First-principles data

ABW-type AlRbSiO4; diffusion Monte Carlo on cohesion (with LDA's fixed nodes); E_coh (DMC) 5.985 eV atom⁻¹
Bi6Cr2O15 (Ccc2); DFT-HSE06; calculated band gap 3.67 eV
Pb2Rb2S3 (I213); DFT-HSE06; calculated minimum vertical gap between the valence and conduction bands 2.21 eV; calculated SOC-corrected band gap 1.35 eV
half-Heusler PbPdZr(100) surface; DFT-r2SCAN; surface energy σ 1.50 J m-2
ScCa2SbO6 (P21/c); DFT-r2SCAN; V/N 12.2 Å^3/atom
CdHf (P4/nmm); optB86b-vdW; hafnium d-projected DOS at the Fermi energy 0.89 per eV per Hf atom
TiBe (Pm-3m), (221) surface; DFT-r2SCAN; E_vac − E_F 4.03 eV
ZrGd2O5 (Cmcm); DFT-HSE06; calculated band gap 5.48 eV